Q: What does r²SCAN+U shifted to the HSE06 gap give for TiFeF6 in C2, monoclinic?
A: The refractive index n at 12° from [100] (λ = 589 nm) is 1.80, the index of refraction at 589 nm for light polarized almost perpendicular to the ac-plane is 1.82 and the n at 589 nm along the indicatrix axis 12° from the crystallographic c axis is 1.89.

Q: What does r²SCAN give for Y2Pt2Al in Immm?
A: The Y-site Vzz is -4.87 ×10²¹ V/m², the Y quadrupolar asymmetry parameter ηQ is 0.67, the Al-site Vzz is 2.50 ×10²¹ V/m², the Al quadrupolar asymmetry parameter ηQ is 0.78, the abs(CQ) for Al is 8.87 MHz and the highest zero-field quadrupole resonance frequency of the Al nuclei is 2.43 MHz.

Q: What does r²SCAN+rVV10 shifted to the HSE06 gap give for Sr3SiO in Imma, orthorhombic?
A: The n∞ is 3.44, the high-frequency dielectric constant is 11.8, the index of refraction at 589 nm is 3.38, the zero-frequency electronic birefringence Δn(0) is 0.082, the 589 nm birefringence is 0.076 and the E_onset (direct absorption, α = 1/μm) is 0.62 eV.

Q: What does r²SCAN give for GaRhNb6 in Pm-3, cubic?
A: The shortest Nb–Nb distance is 2.53 angstrom, the shortest Nb–Rh distance is 2.87 angstrom and the shortest Nb–Ga distance is 2.89 angstrom.

Q: What does r²SCAN give for InLuO3 in Pnma, orthorhombic?
A: The abs(CQ) for In is 149 MHz and the highest zero-field quadrupole resonance frequency of the In nuclei is 24.4 MHz.

Task: estimate the r²SCAN result for AgCuBaGe2 in I-4m2, tetragonal.
Answer: real part of the dielectric function at 633 nm 3.2 and imaginary dielectric function ε2(633 nm) 14

Task: estimate the r²SCAN with spin–orbit coupling result for CaTl3K3Br8 in R-3m, rhombohedral.
Answer: VB spin splitting 0.00 meV, valence-band spin-splitting constant 0.00 eV Å, conduction-band spin splitting 0.00 meV and spin-splitting coefficient αCB 0.00 eV Å

Q: What does r²SCAN+rVV10 give for RbPTeSe3 in C2/m?
A: The formation energy from the elements is -0.52 eV per atom.

Q: What does r²SCAN give for SnNb6Te in Pm-3, cubic?
A: The unscreened Drude plasma energy is 2.28 eV, the ħω of the lowest plasmon is 20.61 eV, the opaque-surface solar absorptance α_sol is 39 %, the T_vis of a 10 nm film is 14 % and the interband ε2 averaged over 800–2500 nm is 50.

Q: What does r²SCAN give for La2ZnRhO6 in P21/c?
A: The band gap pressure coefficient is -6.9 meV/GPa, the calculated volume deformation potential of the band gap aV is 1.12 eV, the calculated volume deformation potential of the minimum direct band gap is 0.57 eV, the log-log slope of magnetic moment versus volume is 0.13 and the bulk modulus is 163 GPa.

Q: What does r²SCAN+rVV10 shifted to the HSE06 gap give for SbPO2Cl6 in P21/c, monoclinic?
A: The n∞ is 1.75, the high-frequency dielectric constant is 3.05, the index of refraction at 589 nm is 1.78, the zero-frequency electronic birefringence Δn(0) is 0.067, the 589 nm birefringence is 0.075 and the Abbe number is 29.

Q: What does HSE06 give for ErCeSe3 in Cmcm, orthorhombic (remark: 4f levels left out)?
A: The calculated VBM–CBM gap is 1.04 eV.

Task: estimate the r²SCAN result for Ga2ZnFeBa in P4/mmm, tetragonal.
Answer: formation energy from the elements -0.25 eV per atom

Q: What does r²SCAN give for TlPt4Sr in F-43m, cubic?
A: The Pt 5d orbital occupancy per atom is 9.1, the occupied Pt 5d band center relative to the Fermi level is -2.92 eV, the Tl 6s orbital occupancy per atom is 1.7, the occupied Tl 6s band center relative to the Fermi level is -5.84 eV, the Tl 6p orbital occupancy per atom is 1.7 and the occupied Tl 6p band center relative to the Fermi level is -3.72 eV.

Task: estimate the r²SCAN+rVV10 result for Sr2GeSe4 in Ama2, orthorhombic.
Answer: incompressibility 34 GPa

Q: What does r²SCAN give for PdAgAu4 in P-1?
A: The ⟨q_Bader⟩(Pd) is 0.07 e, the ⟨q_Bader⟩(Ag) is 0.27 e and the ⟨q_Bader⟩(Au) is -0.09 e.

Q: What does HSE06 give for ZnIr2Ni in Cm, monoclinic?
A: The calculated VBM–CBM gap is 0.00 eV.

Task: estimate the r²SCAN+rVV10 result for UTl2RbSe4 in P2/m, monoclinic.
Answer: formation energy from the elements -1.02 eV per atom

Task: estimate the r²SCAN result for AlHf2C in R-3m, rhombohedral.
Answer: formation energy from the elements -0.73 eV per atom

Q: What does r²SCAN+rVV10 give for Bi3Ba4KO in I4/mcm, tetragonal?
A: The K 3p orbital occupancy per atom is 6.0, the VBM-referenced center of mass of the occupied K 3p partial DOS is -14.47 eV, the Ba 5p orbital occupancy per atom is 5.9, the VBM-referenced center of mass of the occupied Ba 5p partial DOS is -13.26 eV, the Bi 6s orbital occupancy per atom is 1.8 and the VBM-referenced center of mass of the occupied Bi 6s partial DOS is -9.61 eV.

Q: What does r²SCAN give for GaCuY in P63/mmc, hexagonal?
A: The Im ε_inter at ħω = 3 eV is 5.3 and the Im ε_inter at ħω = 5 eV is 10.

Q: What does r²SCAN give for Zr2Fe3Ru in P63/mmc?
A: The log-log slope of magnetic moment versus volume is 1.36 and the bulk modulus is 152 GPa.

Q: What does r²SCAN give for Sr6Ag3Ge5 in Cm?
A: The electronic DOS at the Fermi energy is 0.42 per eV per atom.

Q: What does r²SCAN give for Au5PdCa6 in Cmmm, orthorhombic?
A: The ⟨V_Bader⟩(Ca) is 13.7 Å3, the ⟨V_Bader⟩(Pd) is 30.6 Å3 and the ⟨V_Bader⟩(Au) is 32.9 Å3.

Task: estimate the r²SCAN result for MgRh6As4 in P-6m2.
Answer: Im ε_inter at ħω = 0.5 eV 45, Im ε_inter at ħω = 0.75 eV 33, Im ε_inter at ħω = 1 eV 30, Im ε_inter at ħω = 1.25 eV 24, Im ε_inter at ħω = 1.5 eV 20 and Im ε_inter at ħω = 2 eV 17

Task: estimate the r²SCAN result for GaIn4Mg2Ba in R-3m, rhombohedral.
Answer: shortest In–Ga distance 2.78 angstrom, shortest Mg–In distance 3.04 angstrom and shortest Ba–In distance 3.62 angstrom

Task: estimate the r²SCAN+rVV10 result for UTbSe4 in C2/m, monoclinic.
Answer: electron effective mass along the b axis 4.0 m_0, electron effective mass along a direction 10° from [001] 9.6 m_0 and electron effective mass at 10° from the normal to the bc plane 22 m_0

Q: What does r²SCAN+U give for MnBiO3 in P21/c, monoclinic?
A: The ⟨V_Bader⟩(Bi) is 17.6 Å3, the ⟨V_Bader⟩(Mn) is 7.9 Å3 and the ⟨V_Bader⟩(O) is 12.1 Å3.

Q: What does r²SCAN give for GaZn5 in Cmmm, orthorhombic?
A: The N_3d(EF) of Zn in states/(eV·Zn atom) is 0.010, the N_4s(EF) of Ga in states/(eV·Ga atom) is 0.073 and the N_4p(EF) of Ga in states/(eV·Ga atom) is 0.38.

Q: What does r²SCAN give for Ir3Ni2V3 in Immm, orthorhombic?
A: The V 3d orbital occupancy per atom is 3.9, the occupied V 3d band center relative to the Fermi level is -2.52 eV, the Ni 3d orbital occupancy per atom is 8.8, the occupied Ni 3d band center relative to the Fermi level is -2.34 eV, the Ir 5d orbital occupancy per atom is 7.9 and the occupied Ir 5d band center relative to the Fermi level is -3.77 eV.

Q: What does r²SCAN give for GaPd3Y2Si4 in P-4m2, tetragonal?
A: The shear modulus G is 36.2 GPa, the E is 99.4 GPa, the negative ratio of transverse to axial strain is 0.37, the crystallographic density Dx is 6.58 g/cc, the bulk modulus is 129 GPa and the A^U is 2.3.

Task: estimate the r²SCAN result for SmPmCe2N4 in P2/m, monoclinic.
Answer: formation energy from the elements -1.72 eV per atom